Simulation summary

Within DFT-HSE06, a vacancy on an O site near the interface of SiO$_{2}$ with polar-face 4H-SiC (structure model 3) (3.1 Å deep in a-SiO$_{2}$ on C-face 4H-SiC (000$\bar{1}$), interface 2, 2 Si neighbours) (remark: one site in one model) is found to have a total spin moment in charge state 0 of 0.00 μ_B and a minimum Si–Si distance across the vacancy (q = 0) of 2.35 angstrom.